First-principles data

Q: What does r2SCAN give for the FePt₄ (121) surface (I4/m) (remark: on (121), S next to Fe, H to Pt, at a higher saddle than the lowest, with the bond at 1.84 Å)?
A: The transition-state energy for splitting H2S in r2SCAN is -0.461 eV.

Task: estimate the r2SCAN result for the Fe₃Pt₇ (11-1) surface (C2/m) (remark: on (11−1), S next to Fe, H to Pt, at a higher saddle than the lowest, with the bond at 1.71 Å).
Answer: transition-state energy for splitting H2S in r2SCAN -0.495 eV